Simulation summary

With DFT (PBEsol), we obtain for AlCuIrTi in F4̄3m a density of states within about 0.2 eV of the Fermi energy of 0.830 states/eV per atom, an average Fermi velocity of 2.727 10⁵ m/s, a G_VRH of 57.34 GPa, an E_VRH of 156.7 GPa, a stiffness matrix element C11 of 223.5 GPa and a stiffness matrix element C12 of 180.8 GPa.
With DFT (PBEsol), we obtain for the point defect Se_Sb in BeNaSb in P6₃/mmc (1/8 substitution) a ΔE_sub of -0.35 eV.
With r2SCAN meta-GGA, we obtain for MgSc2Si2 in P4/mbm a formation energy per atom of -0.72 eV atom⁻¹.
With DFT (PBEsol), we obtain for Ca3InGa in Cmcm a volume of 28.5 A^3/atom.
Calculations on a neutral Rh vacancy (site 2 of 3) in Rh3Cu in C2/m (32-atom cell) with r²SCAN+D3(BJ)-ATM yield a density of states within about 0.4 eV of the Fermi energy of 1.390 states/eV per atom.
With DFT (PBEsol), we obtain for ReSrBa₂O₆ (0 1 0) in C2/m (8.9 Å thick) a calculated band gap of 0.00 eV.
Calculations on AlGa₂Zr (1 0 0) in I4̄m2 (3.9 Å thick) with HISS yield a work function of 4.21 eV.
Calculations on Ga₂Zr₂Hf (1 0 0) in P4/mbm (3.6 Å thick) with v2-sregTM yield a density of states within about 0.2 eV of the Fermi energy of 1.800 states/eV per atom.
With MS2, we obtain for MgRa₂F₆ in I4/mmm a calculated widest gap in the density of states around E_F of 6.873 eV and a calculated energy of the lowest unoccupied state relative to the highest occupied state of 6.873 eV.
Calculations on a sheet of Mo3VSe7Te in Cm (1 layer) with HSEsol yield a calculated band gap of 0.00 eV.
With r2SCAN meta-GGA, we obtain for Zn substituting for Ga (site 2 of 3) in ScGa3Al3N7 in R3m (8.33% Zn) a calculated widest gap in the density of states around E_F of 1.683 eV and a calculated energy of the lowest unoccupied state relative to the highest occupied state of 0.000 eV.
Calculations on the point defect Sn_As in filled skutterudite Ru₄LaAs₁₂ in Im3̄ (1/24 substitution) with DFT (PBEsol) yield a density of states within about 0.4 eV of the Fermi energy of 0.424 states/eV per atom.